Computed values

Formula; Symmetry; Case; Method; Result
NbTaWMo; Cmm2; -; PBEsol+DMFT; "largest long-lived d-shell local moment in the paramagnetic state 0.059 Bohr magnetons; largest instantaneous d-electron local moment 1.750 Bohr magnetons; effective mass enhancement 1.047"
Bi2CaMg2; P-3m1; at 1 GPa; LDA; calculated E_g (direct) 0.525 eV